Computed values

Within r2SCAN with independent particles and HSE06's gap, at long wavelengths, CrVO4-type InPO₄ (gap: HSE06, wavelength: 589, thickness: 500) is found to have a long-wave refractive index by independent particles of 1.71 and a long-wave birefringence by independent particles of 0.047. In experiments on it, the refractive index is 1.623 (orthorhombic, greatest principal value). Within r2SCAN with independent particles and HSE06's gap, at long wavelengths, ZnBeO₂ (Pna2₁, orthorhombic) (gap: HSE06, wavelength: 589, thickness: 500) is found to have a long-wave refractive index by independent particles of 1.81 and a long-wave birefringence by independent particles of 0.024. NaTeF₅ (Cm, monoclinic) (gap: HSE06, wavelength: 589, thickness: 500) was studied in r2SCAN with independent particles and HSE06's gap, at long wavelengths, where its long-wave refractive index by independent particles equals 1.52 and its long-wave birefringence by independent particles equals 0.098. Within r2SCAN+rVV10 with independent particles and HSE06's gap, at long wavelengths, CaZn₂As₂ (P-3m1, trigonal) (gap: HSE06, wavelength: 589, thickness: 500) is found to have a long-wave refractive index by independent particles of 3.20 and a long-wave birefringence by independent particles of 0.034. HfSi₂PoO₈ (I-4m2, tetragonal) (gap: HSE06, wavelength: 589, thickness: 500) was studied in r2SCAN with independent particles and HSE06's gap, at long wavelengths, where its long-wave refractive index by independent particles equals 2.00 and its long-wave birefringence by independent particles equals 0.053. Ruddlesden-Popper SrLa₂Al₂O₇ (I4/mmm, tetragonal) (gap: HSE06, wavelength: 589, thickness: 500) was studied in r2SCAN with independent particles and HSE06's gap, at long wavelengths, where its long-wave refractive index by independent particles equals 1.95 and its long-wave birefringence by independent particles equals 0.025. Within r2SCAN with independent particles and G0W0's gap, at long wavelengths, Na3Al2(PO4)3 (C2/c) (gap: G0W0, wavelength: 193, thickness: 500) is found to have a long-wave refractive index by independent particles of 1.52 and a long-wave birefringence by independent particles of 0.005.